{"formula": "gaseous NiF(acac)", "case": "name: (acetylacetonato)fluoronickel", "xc": "B2GP-PLYP-D3(BJ)//ωB97X-D3(BJ)", "remark": "not checked against measurements; the double hybrid and the other functionals disagree; spin-contaminated; an electronic state is unsure", "vertical electron affinity (VEA) [eV]": 0.16}
{"formula": "one Ca atom on free-standing monolayer h-BN with a 21.8° tilt boundary of pentagons and heptagons, with B-B bonds", "xc": "rev-vdW-DF2 on r2SCAN+rVV10 geometries", "remark": "not checked against measurements", "penetration barrier from above, relative to the landing site [eV]": 5.07, "ΔE‡ for upward passage through the sheet, relative to the landing site on the lower face [eV]": 5.09}
{"formula": "Si46N32C26H28 model of a-SiCN:H at 21 at% H", "case": "reaction Si-H + H2O → Si-OH + H2 of one molecule with one Si-H bond, at one 1.49 Å bond picked as typical, with the attacked Si bonded to 1 H, 1 N and 2 C, and the leaving H to 1 Si, in the product", "xc": "r2SCAN+rVV10", "remark": "the glass is a bond-switching model; other bonds change too", "Bader effective charge of the Si being attacked [e]": 2.94, "Bader charge of the oxygen from the molecule [e]": -1.40}
{"formula": "thermal ALD of Al3Sc on Al/Sc-terminated Al3Sc(111) from Sc(N(CH3)2)3, then Al(N(CH3)2)3, then H2", "case": "doses: 10 Pa for 2 s then 100 Pa for 10 s then 100 Pa for 10 s, with 5 s purges", "xc": "a mean-field microkinetic model on RPBE//rev-vdW-DF2 (worse than guessing on published processes)", "remark": "this model missed its lab check; growth from the precursor alone may be false; the model has no sink for the precursor's carbon, so any that stays limits growth; saturation is unsure, as dense layers rebuild the surface; no growth of Al3Sc; that may be false, as this functional puts deposition too far uphill; the precursor alone deposits more if its residues can form a compound; not yet steady", "net Al deposition per ALD cycle at 300 °C [atoms/nm²]": 0.038, "net Sc deposition per ALD cycle at 300 °C [atoms/nm²]": 0.0083, "net Al deposition per ALD cycle at 400 °C [atoms/nm²]": 0.10, "net Sc deposition per ALD cycle at 400 °C [atoms/nm²]": 0.12}
{"formula": "rutile germanium dioxide", "sg": "P42/mnm, No. 136", "case": "P_Ge, charge state +1, free-carrier scattering neglected, defect concentration 1 × 10²⁰ cm⁻³, directionally averaged", "xc": "r2SCAN + T-matrix and Boltzmann transport", "remark": "this method missed its lab check on dopants that give free carriers; the defect's scattering is probably a little low", "κ_L at 200 K [W/m·K]": 78.1, "κ_L at 400 K [W/m·K]": 33.7, "κ_L at 600 K [W/m·K]": 21.6}
{"formula": "surface Ru vacancy on Al/Ru-terminated Ru2Al3(110) (Os2Al3 structure)", "case": "surface reconstruction not considered", "xc": "RPBE + transition-state theory with r2SCAN vibrations", "remark": "the same calculation in r2SCAN missed its lab check on pure metals' adatoms; this ideal face wouldn't be stable in equilibrium; uses lower magnetic states in which it wasn't relaxed", "log10 D of the defect itself, not weighted by its concentration, in cm²/s at 300 °C along [-110]": -16.8, "log10(δD_s / cm³ s⁻¹) at 100 °C along [-110], stoichiometric crystal": -39.6, "log10(δD_s / cm³ s⁻¹) at 300 °C along [-110], stoichiometric crystal": -29.4, "log10(δD_s / cm³ s⁻¹) at 400 °C along [-110], stoichiometric crystal": -26.5}
{"formula": "Ir(111)-(2×2) with 0.25 ML of O in fcc sites", "case": "C atom (bonded to 3 H and C) of intact adsorbed EtSH, coverage = 0.98/nm2", "xc": "r2SCAN ΔSCF on r2SCAN+rVV10 geometries", "remark": "not checked against measurements", "initial-state part of the C 1s shift (relative to C bonded to 3 H and C in gaseous EtSH, after adding the adsorbate-free surface's work function) [eV]": 1.45}
{"formula": "monoclinic hafnium oxide", "sg": "P21/c, No. 14", "case": "F_O–H_i complex, 3-fold Hf-coordinated O site, mean distance 2.08 Å, total magnetic moment 1 μB for q = -1 and 0 μB for q = -2, metastable configuration for q = -2", "xc": "HISS", "remark": "one charge is never the lowest (negative U)", "configuration coordinate displacement ΔQ for the -1/-2 transition [amu^½ Å]": 2.52, "max. atomic displacement, -1/-2 [Å]": 0.16}